DFT results

- interstitial C at the (011) twin boundary in MnP-type NiSi, 1.51 solute atoms per nm²: PBEsol (remark: not checked against measurements) ΔE_seg, most stable site, referenced to the like site in bulk NiSi (negative for binding) -0.66 eV